{"formula": "wurtzite ZnO", "sg": "P63mc", "case": "Cu on Zn's site next to a vacancy of O, charge 0, spin 1/2, about Cs symmetry, nucleus: Cu with 3 O at 1.91 to 1.95 Å, part of the defect and with the most spin", "xc": "PBEsol on HSE06 geometries", "remark": "transition-metal guests' couplings missed their lab check; this charge is never the stable one; not a gapped ground state in this method; much of the isotropic part may be the PAW potential's error; the orbital term is left out, and may be large", "A_iso(⁶³Cu) [MHz]": -134}